Calculated properties

Calculations on cesium hexafluorostannate (Cs$_2$SnF$_6$) [P-3m1] with Boltzmann equation in r²SCAN yield a mean relative phonon linewidth at room temperature (BTE, r2SCAN) of 8.01 %.
Calculations on Cd$_3$MnTe$_4$ [I-42m] (temperature: 300) with Boltzmann equation in r²SCAN yield a mean relative phonon linewidth at room temperature (BTE, r2SCAN) of 1.96 % and an off-diagonal fraction κ$_{OD}$/κ$_L$ at room temperature (BTE, r2SCAN) of 1.82 %.
Calculations on PbBiVO5 [P-1] with Boltzmann equation in r²SCAN yield a mean relative phonon linewidth at room temperature (BTE, r2SCAN) of 11.26 %.
With Boltzmann equation in r²SCAN, we obtain for V$_3$MoO$_6$ [R32] (temperature: 300) a mean relative phonon linewidth at room temperature (BTE, r2SCAN) of 1.15 % and an off-diagonal fraction κ$_{OD}$/κ$_L$ at room temperature (BTE, r2SCAN) of 3.88 %.
Calculations on LiHfON [P4/mmm] with Boltzmann equation in r²SCAN yield a mean relative phonon linewidth at room temperature (BTE, r2SCAN) of 8.41 %.
Calculations on InMoO$_3$ [P-1] (temperature: 300) with Boltzmann equation in r²SCAN yield a mean relative phonon linewidth at room temperature (BTE, r2SCAN) of 2.35 % and an off-diagonal fraction κ$_{OD}$/κ$_L$ at room temperature (BTE, r2SCAN) of 10.74 %.